{"compound": "triclinic Zn3Hg3S4Se2", "space_group": "P1", "method": "PBE", "remark": "doubtful: the gap is so narrow that the bands may be inverted", "CBM effective mass [m_0]": 0.04}
{"compound": "orthorhombic IrCo2Ni", "space_group": "Pmmm", "method": "PBE", "remark": "not the ground state", "volume per atom [A^3/atom]": 11.9}
{"compound": "hexagonal La2Pd4Zn3Ge3", "space_group": "P6/mmm", "method": "PBEsol", "N(E) within ~0.4 eV of E_F [states/eV per atom]": 0.429}
{"compound": "rhombohedral indium monosulfide (InS)", "space_group": "R3m", "system": "sheet, 4 layers", "method": "r2SCAN+D4", "remark": "doubtful", "VBM depth below vacuum [eV]": 6.15}
{"compound": "hexagonal Ti4HgPbC2", "space_group": "P-6m2", "system": "neutral Hg-on-Pb antisite defect (HgPb), 32-atom cell", "method": "PBEsol", "average outward breathing displacement of the defect's nearest neighbours [Å]": -0.010, "displacement d_max of the most displaced host atom [Å]": 0.025}
{"compound": "cristobalite-like boron phosphate", "system": "neutral native P interstitial (P_i), 30-atom cell", "method": "PBEsol", "net spin magnetization integrated over the cell [μ_B]": 1, "maximum local spin moment [μ_B]": 0.355}
{"compound": "antifluorite K2PtCl6", "space_group": "Fm-3m", "system": "neutral Pt vacancy, 36-atom cell", "method": "PBE", "net spin magnetization integrated over the cell [μ_B]": 3.999, "maximum local spin moment [μ_B]": 0.558}
{"compound": "rhombohedral yttrium oxyfluoride (0001) surface", "system": "6.3 Å film", "method": "PBE", "surface energy γ [J m-2]": 1.04}
{"compound": "orthorhombic Ge2Si (001) surface", "space_group": "Cmcm", "system": "6.6 Å film, hydrogen-capped", "method": "HSE06@PBE", "EA [eV]": 3.51}
{"compound": "tetragonal PbSnO2", "space_group": "P4/nmm", "system": "sheet, 1 layer", "method": "rev-vdW-DF2", "mean nearest-neighbour (NN) spacing [Å]": 2.277, "thickness d from the bottommost to the topmost atom [Å]": 2.409, "lattice parameter along the a axis [Å]": 3.895}
{"compound": "chalcopyrite silver gallium sulfide (110) surface", "space_group": "I-42d", "system": "8.2 Å film", "method": "PBE", "VBM depth below vacuum [eV]": 5.95}
{"compound": "body-centered cubic tungsten", "system": "substitutional Nb atom (NbW), 1 in 32", "method": "PBEsol", "substitutional energy [eV]": -0.32}